{"formula": "Heusler ScCu2In", "xc": "r2SCAN", "absorption cross section per unit volume of a small sphere in water from 400 to 700 nm [μm²/μm³]": 18, "absorption cross section per unit volume of a small sphere in water from 700 to 1350 nm [μm²/μm³]": 6.2}
{"formula": "MgRh2Sn", "sg": "P4/mmm", "xc": "r2SCAN", "absorption cross section per unit volume of a small sphere in water from 400 to 700 nm [μm²/μm³]": 18, "absorption cross section per unit volume of a small sphere in water from 700 to 1350 nm [μm²/μm³]": 6.1}